formula & space group & method & result \\
\hline
orthorhombic Y$_{3}$AlO$_{6}$ & Cmc2$_{1}$ & r²SCAN & calculated lowest direct bandgap 5.25 eV \\
monoclinic BaSr$_{4}$O$_{5}$ & C2/m & HSE06 & calculated lowest direct bandgap 4.44 eV \\
Ag2Al2Se3S & C2 & HSE06 & calculated lowest direct bandgap 2.58 eV \\
ThGeO4 & I41/amd & HSE06 & calculated lowest direct bandgap 5.94 eV \\
InGeSe & R-3m & HSE06 & calculated lowest direct bandgap 0.97 eV; calculated electronic band gap E$_{g}$ with SOC included 0.94 eV; ρ 5.06 g/cm³; E$_{compound}$ − E$_{competing}$ phases 6 meV atom⁻¹ \\
tetragonal Sr$_{3}$ZnON$_{2}$ & P4/mmm & HSE06 & calculated lowest direct bandgap 1.93 eV; calculated electronic band gap E$_{g}$ with SOC included 1.81 eV; ρ 4.80 g/cm³; E$_{compound}$ − E$_{competing}$ phases 11 meV atom⁻¹ \\
Ag2HgSnTe2Se2 & P1 & HSE06 & calculated lowest direct bandgap 0.53 eV; calculated electronic band gap E$_{g}$ with SOC included 0.38 eV \\
hexagonal NaGeN & P6$_{3}$mc & HSE06+D3 & calculated lowest direct bandgap 3.41 eV; calculated electronic band gap E$_{g}$ with SOC included 2.75 eV; ρ 4.53 g/cm³; E$_{compound}$ − E$_{competing}$ phases 24 meV atom⁻¹ \\